First-principles data

## RbSb₂ (C2/m), Hᵢ defect, at the defect's most favorable μ limit
r2SCAN+rVV10 with HSE06 band edges results
formation energy (charge +1, Fermi level at VBM): 1.10 eV
formation energy (charge 0, Fermi level at VBM): 1.83 eV
formation energy (charge -1, Fermi level at VBM): 2.12 eV

## Y4Al2O9 (P21/c), Y vacancy, site 4e at 0.34 0.13 0.94, in the growth that favours it most
r2SCAN with HSE06 band edges results
remark: further charges may be stable
formation energy (charge +2, Fermi level at VBM): 3.31 eV
formation energy (charge +1, Fermi level at VBM): 4.41 eV
formation energy (charge 0, Fermi level at VBM): 5.95 eV
formation energy (charge -1, Fermi level at VBM): 7.91 eV
formation energy (charge -2, Fermi level at VBM): 9.00 eV
formation energy (charge -3, Fermi level at VBM): 11.16 eV